First-principles data

Pb2HgS2I2 (space group C2/m) was studied in PET-MAD-S 1.6+D3(BJ) (machine-learned potential), where its atomic volume equals 32.3 Å^3/atom.

Within r2SCAN+SOC, the point defect Cd_Pb× (site 2 of 3) in Pb3Cd3S5Se (space group P1) (24-atom cell, from the pure elements) (remark: doubtful: it includes the strain energy of another functional's geometry) is found to have a defect formation enthalpy ΔHf of -0.20 eV.

Within HISS, Sc3Hf3MnBi2 (space group P-62m) is found to have a mean density of states in a window of roughly ±0.4 eV centred on EF of 0.452 states/eV per atom, a spin polarization around the Fermi energy of 43.20 % and a largest local spin magnetic moment μ_spin of 3.467 μ_B.

Within r²SCAN, the YBiO3 (0001) surface (space group R-3) (9.8 Å film) is found to have an electron affinity of 3.32 eV.

Within HSE, the In5GaSb6 (100) surface (space group C2) (13.7 Å film) is found to have an electron affinity of 3.82 eV.

The point defect V_N× (site 3 of 4) in ordered Hf0.75Zr0.25N (space group R3m) (32-atom cell) was studied in r²SCAN, where its mean density of states in a window of roughly ±0.4 eV centred on EF equals 0.330 states/eV per atom.

VPO5 (space group P4/nmm) was studied in r2SCAN+D3(BJ), where its me* equals 2.13 mₑ.

The point defect Mo_Nb× (next to 6 Mo, 6 Nb and 2 Pt) in Nb6Mo5Pt (space group C2/m) (24-atom cell) was studied in r2SCAN+SOC, where its mean density of states in a window of roughly ±0.4 eV centred on EF equals 0.582 states/eV per atom.